Computed values

[SOGGA] Cu3Ni in R-3m: computed energy band gap = 0.00 eV; vs experiment: Cu0.75Ni0.25 (alloy, Fm-3m): band gap = 0 eV (metallic, no gap)
[HSE12s] Pd2Nb, (110) thin film, about 9 Å thick: WF = 4.71 eV
[LDA] PdPt2Sr6 in P-31m: DOS near EF (about ±0.2 eV) = 0.492 states/eV per atom
[vdW-DF3-opt2] Ga2Ni2Ca, (100) thin film, about 8 Å thick: WF = 4.10 eV
[PBEsol] CuSrS2 in Cmcm, (001)-oriented surface, 6.8 Å film: computed energy band gap = 0.00 eV
[PET-MAD-S 1.6 (machine-learned potential)] NbCs2FrO4 in I-42m: highest Γ-point phonon frequency of the simulation cell = 775.1 cm^-1
[HSEsol+SOC] AlTa2C MAX phase in P6_3/mmc, (10-10)-oriented surface, 8.0 Å film: WF = 4.33 eV
[r²SCAN+D3(BJ)-ATM] AuIr2Ta2 in P4/mbm, neutral vacancy on the Au sublattice, 30-atom cell, from the pure elements: E_f = 1.90 eV